Computed values

compound  system  method  remark  result
bare RuAl(110)  surface Ru atom (bonded to H, 6 Al and 4 Ru, and to Si of the adsorbate; 0.1 Å above the adsorbate-free surface's top heavy atom; one of 2 alike) beside reacted SiH3(NiPr2) (split into C6H15NSi (on Al and Ru) and 2 × H (on Ru)), coverage 1.00 per nm²  RPBE ΔSCF on r2SCAN+rVV10 geometries  its lab check passed, but had no case like this; other products may be lower  Ru 3d5/2 relative binding energy (substrate line set to zero) 0.26 eV
adsorbate-free Ru (0001) facet  Ru atom (bonded to 4 O, and to Ru of the surface) of intact adsorbed RuO4, adsorbed at a surface density of 0.99 × 10¹⁴ per cm²  r2SCAN ΔSCF on r2SCAN+rVV10 geometries  not checked against measurements; partly dissociated, with a bond stretched by over 18%; at best metastable, as a reacted form is lower; less sure for a transition metal in a compound  ruthenium 3d5/2 core-electron binding energy shift (ΔCEBE) from Ru bonded to 4 O in gaseous RuO4, after addition of the work function of the surface without adsorbate -9.24 eV; initial-state (IS) shift of the Ru 3d5/2 core-electron binding energy from that of Ru attached to 4 O in gaseous RuO4, corrected by adding the adsorbate-free surface's work function -4.76 eV; screening contribution to the Ru 3d5/2 binding energy shift with respect to Ru bound to 4 O in gaseous RuO4, with the work function of the adsorbate-free surface added -4.48 eV